{"formula": "gas-phase dissociation GaMe3 → GaMe2 + CH3", "xc": "CCSD(T)//ωB97X-D3(BJ)", "remark": "not checked against measurements", "BDE(0 K) [eV]": 3.27}
{"formula": "monoclinic AuAl", "sg": "P2_1/m", "case": "oxygen displaced off-center from the gold lattice site, the 2e Au site whose nearest neighbor is Al at 2.59 Å, cell with β = 92°", "xc": "RPBE", "remark": "not checked against measurements", "formation energy above that of the most favorable O site, at the Au-rich extreme where the formation energy of a native defect falls to zero [eV]": 0.00, "formation energy above that of the most favorable O site, at the Al-rich extreme where the formation energy of a native defect falls to zero [eV]": 0.00, "relative formation energy of O (most stable site = 0) at chemical potentials midway between the two limits [eV]": 0.00}
{"formula": "gaseous IrCp(CO)(N2)", "xc": "ωB97M-V//PBE0-D3(BJ)", "ground-state spin multiplicity": 1}
{"formula": "diamond cubic Si", "sg": "Fd-3m", "case": "interstitial Cr, in its lowest form at each charge", "xc": "HSE06 hybrid DFT", "ΔE_form at ε_vol = -1.5% (hydrostatic), q = +1, EF at VBM [meV]": 83, "ΔE_form at ε_vol = +1.5% (hydrostatic), q = +1, EF at VBM [meV]": -80, "change in defect formation energy at -2% biaxial strain in the (001) plane for charge state +1, with the Fermi level at the VBM [meV]": 233, "change in defect formation energy at +2% biaxial strain in the (001) plane for charge state +1, with the Fermi level at the VBM [meV]": 33, "change in defect formation energy at -1% strain under uniaxial stress along [110], charge state +1, Fermi level at the VBM [meV]": 105, "change in defect formation energy at +1% strain under uniaxial stress along [110], charge state +1, Fermi level at the VBM [meV]": 7}
{"formula": "freestanding (001)-oriented HfO2 thin film 6 cation layers thick, cut from the ferroelectric orthorhombic Pca2_1 phase", "case": "26 Å² surface cell with 2 F⁻ attached to the positive face and F on 2 of the negative face's O sites, polar along [001], faces identified by polarization as cut", "xc": "r2SCAN+rVV10", "remark": "not checked against measurements; the film left that phase as it relaxed, and what it became depends on the search", "distance between cation planes 1 and 2, counting from the positively polarised side [Å]": 2.572, "distance between cation planes 2 and 3, counting from the positively polarised side [Å]": 2.593, "distance between cation planes 3 and 4, counting from the positively polarised side [Å]": 2.589, "distance between cation planes 4 and 5, counting from the positively polarised side [Å]": 2.593, "distance between cation planes 5 and 6, counting from the positively polarised side [Å]": 2.572}
{"formula": "reaction Rh(MeCp)(chd)* → Rh(cyclo[C(CH2)CHCHCHCH])(chd)* + H* on Rh(211)", "case": "chd: 1,3-cyclohexadiene", "xc": "rev-vdW-DF2", "length of the breaking C-H bond in the transition state [Å]": 1.52, "absolute value of the transition-state imaginary frequency, frozen slab [cm-1]": 820, "net Bader charge on the adsorbate in the activated complex [e]": -0.05, "zero-point energy correction to the forward activation energy [eV]": -0.14}
{"formula": "gas-phase dissociation InMe3(NCMe)⁺ → InMe3 + MeCN⁺", "case": "NCMe: acetonitrile", "xc": "ωB97M-V//ωB97X-D3(BJ)", "remark": "not checked against measurements", "ΔE of dissociation at 0 K [eV]": 5.10}
{"formula": "gas-phase dissociation HfCl3(OPh) → HfCl3 + OPh", "xc": "B2GP-PLYP-D3(BJ)//ωB97X-D3(BJ)", "remark": "not checked against measurements; spin-contaminated", "BDE(0 K) [eV]": 4.89}
{"formula": "isolated neutral Na–Na atom pair", "case": "energetically lowest electronic state obtained", "xc": "scalar-relativistic r2SCAN", "highest occupied molecular orbital energy at a separation of 2.4 Å [eV]": -3.35, "highest occupied molecular orbital energy at a separation of 2.6 Å [eV]": -3.28}
{"formula": "isolated neutral Al–Ru atom pair", "case": "spin treatment: unrestricted, state: lowest found", "xc": "scalar-relativistic r2SCAN", "remark": "spin-contaminated, so the true ground state's may differ", "N↑ − N↓ at 0.7 Å separation": 1, "N↑ − N↓ at 1.8 Å separation": 1, "N↑ − N↓ at 2 Å separation": 1}
{"formula": "RhAl", "sg": "Pm-3m", "case": "free-standing 0.81 nm diameter [111] nanowire, 20 atoms per repeat, as Al10Rh10", "xc": "PBEsol on rescaled r2SCAN geometries", "density of states at the Fermi level [states/(eV atom)]": 0.332}
{"formula": "first transition state in the aqueous cleavage of the Si-As bond of Si(OH)3-AsH2 (a cluster model of arsenic-doped silicon) by F⁻", "case": "3 further explicit waters, etchant at 1 mol/L, associative path; at this point: Si-F forms", "xc": "B3LYP-D4/C-PCM", "internuclear distance of the scissile Si–As bond to the leaving group [Å]": 2.380, "imaginary frequency (absolute value) [cm-1]": 135, "length of the partially formed Si-F bond [Å]": 2.209, "angle of the bond being formed to the leaving-group bond [deg]": 80}